When cubic calcium zirconium hexafluoride (space group Fm3̄m, cubic) is calculated with PET-MAD-S 1.6 (machine-learned potential), the formation energy is -4.13 eV per atom. We ran MS-B86bl on Pd₂PtSn (space group P4/mmm, tetragonal) and found that its formation energy is -0.52 eV per atom.